Simulation summary

crystal & symmetry & system & functional & remark & result \\
\hline
MnCeCsCl7 & P42/mmc, tetragonal & - & r2SCAN+U & - & maximum atomic magnetic moment μ_max 4.47 Bohr magnetons; J_s 0.00 T; energy advantage of parallel spin alignment over the best alternative arrangement -7 meV per magnetic atom \\
LiSi3N4 & Cmc21, orthorhombic & - & r2SCAN, harmonic & - & r2SCAN wavenumber of the lowest Γ-point optical phonon (negative when imaginary) 98 cm⁻¹; max. phonon frequency at q = 0 (r2SCAN, without NAC) 1215 cm⁻¹; minimum r2SCAN phonon frequency at cell-doubling zone-boundary points (negative if imaginary) 65 cm⁻¹; r2SCAN most negative phonon frequency (0 if no imaginary modes) 0 cm⁻¹; phonon cutoff frequency from r2SCAN 1223 cm⁻¹; r²SCAN mean phonon frequency 567 cm⁻¹ \\
L12 PdNi3 & - & - & DFT-PBEsol & - & bulk modulus B_0 219 GPa \\
CoFe3BaKAs4 & Ccc2, orthorhombic & double counting: fixed, bands: r2scan, kelvin: 600 & r2SCAN+DMFT at 600 K with a fixed double counting & - & magnetic-ion character at the poorer band edge in DMFT, set to 0 if gapless or if a wide band determines the gap 0.00 % \\
Tc2Sr2BaO7 & I4/mmm, tetragonal & - & DFT (r2SCAN) & - & calculated VBM–CBM gap 1.65 eV \\
Ba2Fe3IrAs4 & C222 & - & DFT (r2SCAN) & - & net spin moment 0.20 Bohr magnetons per atom \\
YCe2H6 & I4/mmm, tetragonal & - & DFT (r2SCAN) & - & ΔE_f -0.71 eV atom⁻¹ \\
MnTeO4 & I41md & - & r2SCAN+U & - & energy by which the lowest altermagnetic ordering is favored over its best non-AM competitor -62.4 meV per magnetic atom \\
YCo10Al2 & Immm & - & DFT (r2SCAN) & - & ρ 7.44 g/cm³; signed distance to the hull of all other phases (positive above) 85 meV per atom; cohesion energy 4.64 eV atom⁻¹; DOS at E_F 0.76 per eV per atom \\
PoTe2 & P-3m1, trigonal & - & r2SCAN+D4 & - & shear modulus 14 GPa; E 36 GPa \\
CoN & F-43m & - & DFT (r2SCAN) & - & ρ 6.30 g/cm³; cohesion energy 4.65 eV atom⁻¹; DOS at E_F 0.471 per eV per atom \\
CaCO3·5H2O & Cc, monoclinic & - & r2SCAN+rVV10 & - & shear modulus 12 GPa; E 30 GPa \\
BaB3C2N & C2, monoclinic & - & DFT (r2SCAN) & - & mean atomic volume 13.5 Å³/atom \\
Zn3CdSi4As8 & P1, triclinic & - & HSE06, with r2SCAN's spin-orbit correction & - & calculated band-gap energy (E_g) in the PV cell 1.77 eV \\
RbSc3In3(NO2)F20 & P-1 & - & DFT (r2SCAN) & - & mean atomic volume 15.4 Å³/atom \\
SnP2O7 & R-3, rhombohedral & - & DFT (r2SCAN) & - & shear modulus 45 GPa; E 109 GPa \\
MgSi2Se5 & C2/m, monoclinic & - & r2SCAN+rVV10 & - & ρ 3.82 g/cm³; signed distance to the hull of all other phases (positive above) 43 meV per atom; cohesion energy 3.83 eV atom⁻¹ \\
CoFeNb2 & P2/c, monoclinic & - & DFT (r2SCAN) & the magnetic order is undecided & maximum atomic magnetic moment μ_max 3.09 Bohr magnetons; J_s 0.92 T; absolute spin polarisation at the Fermi level 0.00 %; energy advantage of parallel spin alignment over the best alternative arrangement 0.0 meV per magnetic atom \\
BaPd2Al2 & I4/mmm & - & DFT (r2SCAN) & - & ΔE_f -0.69 eV atom⁻¹ \\
Mo2Ti3C3N2 & R-3m, rhombohedral & - & DFT (r2SCAN) & - & shear modulus 221 GPa; E 538 GPa \\
CoMo2As3 & Pnma, orthorhombic & - & r2SCAN+rVV10 & - & ρ 8.59 g/cm³; signed distance to the hull of all other phases (positive above) 58 meV per atom; cohesion energy 4.61 eV atom⁻¹; DOS at E_F 0.44 per eV per atom \\
VAg3O4 & P21212, orthorhombic & - & DFT (r2SCAN) & - & net spin moment 0.00 Bohr magnetons per atom \\
Lu4O5 & Pbca, orthorhombic & - & DFT (r2SCAN) & - & ρ 9.26 g/cm³; signed distance to the hull of all other phases (positive above) 62 meV per atom; cohesion energy 7.01 eV atom⁻¹ \\
L12 AlTi3 & Pm-3m, cubic & - & DFT (r2SCAN) & - & maximum atomic magnetic moment μ_max 0.45 Bohr magnetons; J_s 0.00 T; absolute spin polarisation at the Fermi level 0.00 %; energy advantage of parallel spin alignment over the best alternative arrangement -4.9 meV per magnetic atom \\
Al2MgSiO6 & Cmcm, orthorhombic & - & DFT (r2SCAN) & - & ΔE_f -3.14 eV atom⁻¹ \\
AlTiY2 & Pmma, orthorhombic & - & DFT (r2SCAN) & - & ρ 4.21 g/cm³; signed distance to the hull of all other phases (positive above) 176 meV per atom; cohesion energy 4.22 eV atom⁻¹; DOS at E_F 0.73 per eV per atom \\
BiMoS3 & P-3 & - & r2SCAN+rVV10 & - & calculated VBM–CBM gap 0.00 eV \\
TiMoPt2 & Cmcm & - & DFT-PBEsol & - & calculated VBM–CBM gap 0.00 eV \\
La2PdAs2 & P63/mmc & - & DFT (r2SCAN) & - & ΔE_f -1.57 eV atom⁻¹ \\
LaCo2AlO5 & P3 & - & r2SCAN+U & - & ΔE_f -2.52 eV atom⁻¹ \\
ZrCu2O4 & P-1, triclinic & - & DFT (r2SCAN) & - & ρ 6.11 g/cm³; signed distance to the hull of all other phases (positive above) 87 meV per atom; cohesion energy 5.51 eV atom⁻¹ \\
GaMnLa & P4/nmm, tetragonal & - & DFT (r2SCAN) & - & ρ 6.17 g/cm³; signed distance to the hull of all other phases (positive above) -7 meV per atom; cohesion energy 3.80 eV atom⁻¹; DOS at E_F 0.42 per eV per atom \\